Computed values

| Compound | Space group | System | Functional | Remark | Result |
|---|---|---|---|---|---|
| α-cristobalite SiO2(101) with 4.9 single silanols per nm² | - | C atom (in C8H24N4Ta; bonded to 3 H and N; one of 8 alike) of the adsorbed product of the step O-H* + Ta(NMe2)5 → O-Ta(NMe2)4* + HNMe2, coverage 0.61 per nm² | r2SCAN on r2SCAN+rVV10 geometries | the product may have lower forms | Bader charge of C (ground state) 0.34 e; Bader charge of C (with the core hole, counting its charge) -0.73 e; adsorbate's gain of Bader electrons with the core hole (which overstates the charge transfer) 0.08; range of the initial-state C 1s shifts over the like atoms (highest less lowest) 0.47 eV |
| pristine m-HfO2(-111) | - | ordered monolayer of the amine C10H6F17N (R-NH2 → RNH2*, R = 1H,1H,2H,2H-perfluorodecyl), 3.44 molecules per square nanometre, with 3 in the computational cell | rev-vdW-DF2 | this kind of calculation missed its lab check; such changes were mostly too negative | change in work function on coating (the step in the vacuum level, with no band bending) -1.28 eV |
| [NiCl3(H2O)3]⁰(aq) | - | octahedral structure, 2S + 1 = 2 | B3LYP-D4/C-PCM with 12 explicit outer waters | spin-contaminated | mean bond length from Ni to Cl 2.265 Å; mean bond length from Ni to water 2.085 Å; number of hydrogen bonds donated to the outer waters 5; number of hydrogen bonds accepted from the outer waters 3 |
| hydrogenated amorphous silicon carbonitride (SiCN:H) with 39% H (modelled as Si36N22C28H54) | - | reaction Si-C + H2S → Si-SH + H-C of one molecule with one Si-C bond, at one 1.92 Å bond picked for a low transition state, with the attacked Si bonded to 2 N and 2 C, and the leaving C to 1 H and 3 Si at angles of 93°, 102° and 146° to the bond | r2SCAN on r2SCAN+rVV10 geometries | not checked against measurements; the glass is a bond-switching model | energy of the molecule beside the bond before it reacts (relative to the free gas and the empty glass) -0.19 eV |
| zinc-blende GaAs | F-43m | interstitial Li, charge +1, no free-carrier scattering, 1e20 defects/cm³, 300 K, relaxation-time approximation | r2SCAN + T-matrix and Boltzmann transport | this method missed its lab check on dopants that give free carriers; the defect's scattering is probably a little low | phonon frequency (below which 50% of the heat is carried) 1.6 THz; phonon mean free path (below which 50% of the heat is carried) 240 nm |
| (NH2 + H)/AlN(10-10) at full coverage (one NH2 atop each surface Al, one H atop each surface N) | - | band of the Al-N stretch of NH2 bonded to Al (mixed with the motion of the slab's own bonds; 2 modes per cell) at the reacting site before the step N-H* + SiMe3(NMe2) → N-SiMe3* + HNMe2, lateral cell size 0.9 nm² | r2SCAN+rVV10 | - | mean length of the stretching bonds 1.829 Å; Cartesian force constant between the bond's two atoms (along the bond) 15.4 eV/Å²; share of the named motion in the band 70 % |
| process SF4Br(g) + e⁻ → SF3Br(g) + F⁺(g) + 2e⁻ | - | - | PBE0-D3(BJ)//ωB97X-D3(BJ) | not checked against measurements; a species has a lower, rearranged form; the neutral has a lower form | thermochemical threshold energy at 0 K 19.01 eV |
| HfO2/nitrided SiO2/Si(001) | - | mean line of the regular O atoms inside the amorphous SiO2 on the channel's lower face in a stack | PBEsol ΔSCF on HSE06 geometries | one small model of the interface; includes this model's interface dipole | core-level O 1s binding energy (from the valence band maximum of Si, calibrated to one measured line) 532.50 eV |
| clean (100) surface of TiN | - | Si atom (in C3H7Cl2Si; bonded to C and 2 Cl, and to Ti of the surface) of reacted Si(nPr)Cl3 (split into C3H7Cl2Si (on Ti) and Cl (on Ti)), at a coverage of 0.86/nm² | r2SCAN on r2SCAN+rVV10 geometries | other products may be lower | Bader charge of Si (ground state) 1.57 e; Bader charge of Si (with the core hole, counting its charge) 0.97 e; adsorbate's gain of Bader electrons with the core hole (which overstates the charge transfer) 0.76 |
| a-InGaZnO (In:Ga:Zn = 10:1:1) | - | In atom (bonded to 5 O and 1 H; to 5 O without the defect; 1.97 Å from the defect) at interstitial H (charge -1; as H on metal; nearest metals Zn at 1.8 Å, In at 2.0 Å, In at 2.1 Å, Zn at 3.2 Å and In at 3.3 Å) | HSE06 on r2SCAN geometries | such values missed their lab check, which had only other elements; a learned potential made the glass; usually not the lowest form at this charge | quadrupole coupling C_Q of ¹¹⁵In 237 MHz |
| AlH2Cl adsorbed on the (110) facet of Al3Ti with Al as the terminating layer | - | - | detailed balance with unit sticking on RPBE//rev-vdW-DF2 | the same calculation in rev-vdW-DF2 missed its lab check on binding energies | log10 of the desorption rate constant in s⁻¹ (200 °C) 2.6; log10 of the desorption rate constant in s⁻¹ (300 °C) 5.0; log10 of the desorption rate constant in s⁻¹ (400 °C) 6.8 |
| an O vacancy in amorphous Ga-Zn oxide (Ga:Zn = 1:2) | - | 156-atom sample no. 4 | r²SCAN | a learned potential made the glass; not checked against measurements | long-range migration barrier from the deepest site (charge +2) 1.85 eV |
| amorphous gallium-zinc oxide (5:1 Ga:Zn) | - | Zn atom (neighbours O at 1.94, 2.01, 2.06, 2.10 and 2.22 Å; nearest metal Zn at 2.79 Å; 2.58 Å from the defect) at interstitial H (charge +1; as a hydroxyl; nearest metals Ga at 2.5 Å, Zn at 2.6 Å, Ga at 2.8 Å, Ga at 3.4 Å and Zn at 3.5 Å) | r²SCAN | such values missed their lab check; a learned potential made the glass; includes a lasting rearrangement of the glass | quadrupole coupling C_Q of ⁶⁷Zn 13.7 MHz; field-gradient asymmetry η 0.60 |
| polar orthorhombic (Pca21) Hf0.5Zr0.5O2 with Gd on 12.5% of the cation sites, Ti on 6.25% of the cation sites and compensating vacancies on 3.12% of the O sites | - | stress-free, one quasi-random Hf13Zr13Gd4Ti2O62 cell, single domain, axis 1 the long one and 3 along the polarization as counted from fluorite | r²SCAN | not checked against measurements; the polar phase is strongly distorted | piezoelectric constant e33 -0.63 C/m²; piezoelectric constant e31 -0.80 C/m²; piezoelectric constant e32 -0.62 C/m²; piezoelectric constant e15 0.01 C/m²; piezoelectric constant e24 0.71 C/m² |
| a-InGaZnO4 model prepared by cooling at 3 K/ps | - | Ga atom (bonded to 4 O; 2.40 Å from the defect) at interstitial H (charge -1; as a hydroxyl; nearest metals Ga at 2.4 Å, In at 2.4 Å, Zn at 2.4 Å, In at 2.7 Å and Ga at 3.4 Å) | r²SCAN | not checked against measurements; a learned potential made the glass; metals trap two of the electrons, and in HSE06 such forms are almost never as stable as charge +1; includes a lasting rearrangement of the glass; without the cell's charged background, about 0.2 eV higher per unit of positive charge; with the core hole its sign may differ | initial-state Ga 1s binding-energy shift (relative to its element's mean in the defect-free film) 0.16 eV; initial-state Ga 1s binding-energy shift (relative to the same atom without the defect) 0.10 eV |
| zinc blende BP | F-43m | point defect Ti_B | r2SCAN with HSE06 band edges + a polaron self-interaction correction | this method missed its lab check on levels | zero phonon line (hole capture at charge 0) 1.28 eV; relaxation energy (hole capture at charge 0) 0.22 eV; mean phonon energy (hole capture at charge 0) 41 meV; lower bound on the Huang Rhys factor (hole capture at charge 0) 5.4; classical barrier to nonradiative capture (hole capture at charge 0) 1.27 eV; emission width at 300 K (hole capture at charge 0) 0.28 eV |
| the aqueous cleavage of the Si-O bond of Si(OH)2F-OSi(OH)3 (a cluster model of SiO2) by H3PO4 with H3O⁺ | - | 3 further explicit waters, etchant at 1 mol/L, its parts already together, associative path | LC-ωPBE-D3(BJ)/SMD//B3LYP-D4 | this method missed its lab check; the change with temperature is unreliable | log10 of the Eyring rate per bond in s⁻¹ (80 °C, 1 mol/L of preassociated etchant) 3.4; log10 of the Eyring rate per bond in s⁻¹ (160 °C, 1 mol/L of preassociated etchant) 2.9 |
| hydrogen-free silicon oxycarbide glass with 9 atomic percent carbon (simulated as Si42C10O64) | - | one Cl2 molecule, at one cell's limiting aperture, a ring window of 7 Si and 7 O atoms, centered 2.24 Å from the closest atom of the undeformed glass, nearest contact Cl–O 2.63 Å | transition-state theory on r2SCAN+rVV10 | not checked against measurements; the glass is a bond-switching model; may hold only below about 10^2 Pa; for the intact gas, which may also react with the glass; uncertain by an order of magnitude or more; a real film may be far more permeable | log10 of the permeability in mol/(m s Pa) (that cell's, dilute gas, 25 °C) -48.3 |
| missing O atom near the interface of amorphous Al2O3 with amorphous InGaZn4O7 | - | 0.2 Å into the amorphous Al2O3 from interface 1, total charge +1, reaction: H in the O vacancy → the vacancy + H on a nearby anion | r2SCAN + harmonic transition-state theory | one path at one site in one model; may include a change elsewhere in the stack; only H's modes are counted; no tunnelling; not checked against measurements | kinetic isotope effect on the forward rate, hydrogen over deuterium (at 125 °C) 1.8; kinetic isotope effect on the forward rate, hydrogen over deuterium (at 400 °C) 1.6; kinetic isotope effect on the reverse rate, hydrogen over deuterium (at 125 °C) 5.0; kinetic isotope effect on the reverse rate, hydrogen over deuterium (at 400 °C) 2.7 |
| 4H-SiC(0001):OH (all top Si atoms singly terminated) | - | Hf atom (in C8H25HfN4; bonded to 4 N, and to O of the surface) of reacted Hf(NMe2)4 (turned into C8H25HfN4 (with H from the slab, on O)), at a coverage of 1.02/nm² | r2SCAN+rVV10 | an idealized termination; other products may be lower | shortest bond length Hf-N 2.06 Å; longest bond length Hf-N 2.28 Å; bond length Hf-O (to the surface) 2.15 Å; height above the adsorbate-free surface's top heavy atom 2.3 Å |
| one W atom on free-standing monolayer 1H-WSe2 with a vacancy of one W and all its six Se neighbours | - | adatom at its adsorption site, supercell with 74 sheet atoms | r2SCAN+rVV10 | - | highest filled level relative to the vacuum (on the atom's side) -5.20 eV; lowest empty level relative to the vacuum (on the atom's side) -4.52 eV |
| the reaction Si3H8* → SiH3SiH2* + SiH3* on Si-terminated IrSi(011) (axes b < a < c) | - | - | RPBE//rev-vdW-DF2 | it probably has a faster way to split; only an estimate, as no saddle converged | energy of the transition state relative to the gas-phase reactant 0.70 eV |
| isolated neutral Na–Pd diatomic system | - | most stable electronic state found, E = 0 for the dissociated atoms | scalar-relativistic MP2 | not checked against measurements | interaction energy (2 Å apart) 0.230 eV; interaction energy (2.2 Å apart) -0.530 eV |
| an adlayer of CH3O on Al-terminated γ-TiAl(110) | - | 1.37 nm² cell | RPBE//rev-vdW-DF2 | not checked against measurements; the surface itself rearranges; at best metastable in rev-vdW-DF2; may be far too high, as forms that rebuild the surface were set aside | mean formation energy per adsorbate (11.7 per nm², against CH4(g), H2O(g) and H2(g)) 1.11 eV; mean formation energy per adsorbate (13.1 per nm², against CH4(g), H2O(g) and H2(g)) 1.38 eV |
| the reaction SiI4* → SiI3* + I* on Si-terminated TiSi(210) (axes b < c < a) | - | - | RPBE//rev-vdW-DF2 | not checked against measurements; an adsorbate has partly split | reaction energy (each species adsorbed separately) -0.52 eV |
| AlHCp adsorbed on Al/Rh-terminated RhAl(110) | - | - | rev-vdW-DF2 | some starts fell apart, so it may be short-lived | Al-H bond length within the adsorbate 1.60 Å |
| gas-phase reaction e + Rh(SiH3)(CO)2 → SiH3⁺ + Rh(CO)2 + 2e | - | - | CCSD(T)//ωB97X-D3(BJ) | not checked against measurements | thermochemical threshold energy at 0 K 11.10 eV |
| a shorted capacitor of tetragonal (P4mm) BaTiO3 (001) between TiN(001) electrodes | - | 16 cation planes thick, ending in TiO2 below and BaO above, rock-salt TiN strained to fit the film, abrupt single-domain model | PBEsol on r2SCAN+rVV10 geometries | not checked against measurements; the electrode is strained by up to 6.1%; carriers spilled into the film in r2SCAN+rVV10, so barriers and fields reflect a pinned band edge, not the interface; rough, as the potential in the film isn't linear; such voltages were far off in lab checks, mostly with the wrong sign | built-in voltage (top electron barrier minus bottom, at zero displacement field) -0.30 V |
| C-doped antipolar orthorhombic Pbca Hf0.5Zr0.5O2 with 6.25% of the cation sites occupied by C | - | cell and ions relaxed to zero stress, single Hf15Zr15C2O64 SQS cell | r2SCAN+rVV10 | not checked against measurements | shortest edge of the pseudocubic cell 5.026 Å; middle edge of the pseudocubic cell 5.074 Å; longest edge of the pseudocubic cell 5.228 Å |
| gas-phase reaction Sb(CF3)Cl2 → SbCl2 + CF3 | - | - | PBE0-D3(BJ) | - | bond dissociation enthalpy at 298 K 206.2 kJ/mol; reaction entropy at 298 K and 1 bar 175 J/(mol K) |
| NH2/NH-terminated β-Si3N4(0001) (6.0 NH2/nm², 6.0 NH/nm²) | - | etch step (*N)SiF3 + MeOH(g) → *NH + SiF3(OCH3)(g) (MeOH breaking the last Si-N back bond; once the site has reacted with 2 HF; the site also has a dative bond), periodic slab with a lateral area of 1.50 nm² | HSE06-D3(BJ)//r2SCAN+rVV10 with a CCSD(T) cluster correction | r2SCAN+rVV10 missed its lab check on barriers; the reference surface relaxed to a lower form | activation barrier (from the adsorbed state) 1.10 eV; transition-state energy (relative to the separated reactants) 0.55 eV; reverse barrier (from the adsorbed products) 1.59 eV |
| gaseous Ge(SiH3)⁺ | - | cation of: (silyl)germanium | ωB97M-V//ωB97X-D3(BJ) | - | ground-state spin multiplicity 1 |